DFT results

Pt diffusion along the coincidence interface of Cu(111) with Si-terminated 3C-SiC(111), matched at 13:9 surface cells, rotated by 13.9°, SiC strained by -1.4% and -1.4%
functional: DFT (r2SCAN)
remark: this method missed its lab check; an idealized interface
energy of Pt in the substitutional position above its ground-state configuration there: 0.00 eV
relative energy of the substitutional Pt–vacancy pair on Cu sites, referenced to the most stable Pt state there: 1.00 eV